Calculated properties

## SiH$_{2}$Cl$_{2}$ adsorbed on α-Al$_{2}$O$_{3}$(0001) fluorinated to 5.1 terminal (μ1) F and 5.1 bridging F per nm², coverage 0.73 per nm², reacted: split into SiH2Cl (on F) and Cl (on Al), 1 Si-Cl bond opened
rev-vdW-DF2//r2SCAN+rVV10 results
remark: not checked against measurements; other products may be lower
reactive adsorption energy from the gas (negative if exothermic): -0.82 eV

## atomic N adsorbed on GaN(10-10), with one F on each top Ga and one H on each top N, coverage 1.01 per nm², reacted: NH (with H from the surface, on Ga and N)
ωB97M-V//r2SCAN+rVV10 results
remark: not checked against measurements; other products may be lower
reactive adsorption energy from the gas (negative if exothermic): -1.79 eV

## acetic acid adsorbed on bare amorphous HfO2, coverage 0.84 per nm², reacted: split into C2H3O2 (on Hf) and H (on O), 1 O-H bond opened
rev-vdW-DF2//r2SCAN+rVV10 results
remark: not checked against measurements; one small patch, and a learned potential made the glass; other products may be lower
reactive adsorption energy from the gas (negative if exothermic): -2.39 eV

## OH adsorbed on GaAs(110), with one OH on each top Ga and one H on each top As, coverage 0.74 per nm², reacted: OH2 (with H from the surface, unbound)
rev-vdW-DF2//r2SCAN+rVV10 results
remark: not checked against measurements; the surface is metastable, as it has a lower form; other products may be lower
reactive adsorption energy from the gas (negative if exothermic): -2.94 eV

## O$_{2}$ on a β-Si$_{3}$N$_{4}$(10$\bar{1}$0) substrate with NH$_{2}$ and NH areal densities of 4.5 and 4.5 nm⁻², respectively, coverage 0.76 per nm², reacted: split into O (on Si) and NOH2 (with NH2 from the surface, unbound), 1 O-O bond opened
r2SCAN+rVV10 results
remark: not checked against measurements; other products may be lower
reactive adsorption energy from the gas (negative if exothermic): -0.24 eV

## Si$_{2}$H$_{6}$ on the fully Si–Cl terminated Si(111) surface, coverage 0.87 per nm², reacted: split into SiH3 (on Si) and SiH3Cl (with Cl from the surface, unbound), 1 Si-Si bond opened
r2SCAN+rVV10 results
remark: not checked against measurements; other products may be lower
reactive adsorption energy from the gas (negative if exothermic): -0.48 eV